Calculated properties

| formula | space group | system | functional | cleaving energy [J m-2] |
|---|---|---|---|---|
| 3R-MoS2 | - | two-dimensional (2D) nanosheet, 3-layer | LDA | 0.2 |
| HfSSe | C2/m, #12 | two-dimensional (2D) nanosheet, 3-layer | PET-OMat-S+D3(BJ) (machine-learned potential) | 0.4 |
| 1T-HfSe2 | P-3m1 | sheet, 3 layers | SevenNet-0+D3(BJ) (machine-learned potential) | 0.5 |
| TiSTe | P3m1, #156 | two-dimensional (2D) nanosheet, 3-layer | rVV10 | 0.4 |
| BiSbTe3 | R3m, #160 | two-dimensional (2D) nanosheet, 2-layer | LDA | 0.3 |
| ordered InSe0.5S0.5 | Pm, #6 | two-dimensional (2D) nanosheet, 2-layer | PBE+D3(BJ) | 0.3 |
| BiSbSTe2 | R3m, #160 | two-dimensional (2D) nanosheet, layer count 1 | PET-OMat-S+D3(BJ) (machine-learned potential) | 0.4 |
| α-SnO | P4/nmm, #129 | two-dimensional (2D) nanosheet, 2-layer | vdW-DF-cx | 0.6 |
| rucklidgeite (PbBi2Te4) | - | two-dimensional (2D) nanosheet, layer count 1 | LDA | 0.3 |
| CoNiBr4 | C2/m, #12 | two-dimensional (2D) nanosheet, 2-layer | LDA | 0.2 |
| PdTaNbS6 | Cm, #8 | two-dimensional (2D) nanosheet, 2-layer | PBE+D3(BJ) | 0.5 |
| alpha-Bi2Se3 | - | two-dimensional (2D) nanosheet, 2-layer | SevenNet-l3i5+D3(BJ) (machine-learned potential) | 0.4 |
| PtSSe | P2_1/m, #11 | two-dimensional (2D) nanosheet, 3-layer | PBE+D3(BJ) | 0.6 |
| Sb2Se2Te | R3m, #160 | two-dimensional (2D) nanosheet, 3-layer | SevenNet-l3i5+D3(BJ) (machine-learned potential) | 0.5 |
| BN | P-6m2, #187 | two-dimensional (2D) nanosheet, 3-layer | rVV10 | 0.5 |
| Pt3SSe2Te3 | P3m1, #156 | two-dimensional (2D) nanosheet, 2-layer | PBE+D3(BJ) | 0.9 |